Simulation summary

1. Si(001)-(2×1):H with non-rebonded SB steps, reaction SiHCl(g) + H* → SiH2Cl* (insertion in a surface bond) at a surface Si atom at a step's edge, 4.73 nm² slab cell: HSE06-D3(BJ)//r2SCAN+rVV10 (remark: not checked against measurements) adsorption energy before reaction (negative if bound) -0.96 eV, reaction energy (from the separated reactants to the product) -2.52 eV
2. a-SiO₂ surface, OH coverage 4.1 nm⁻², etch step (*O)2Si(OH)2 + HF(g) → (*O)2SiF(OH) + H2O(g) (HF replacing OH, with a neighbouring group of the surface as the proton's relay), initial d(Si–O) = 1.60, 1.63, 1.64, 1.64 Å at one Si site, 1.45 nm² supercell: ωB97M-V//r2SCAN+rVV10 with a CCSD(T) cluster correction (remark: not checked against measurements; one patch of a glass that a learned potential made; one site of one small amorphous model; the surface is metastable, as it has a lower form) adsorption energy before reaction (negative if bound) -0.69 eV, reaction energy (from the separated reactants to the separated products) -0.09 eV, reaction energy (from the separated reactants to the adsorbed products, before desorption) -0.33 eV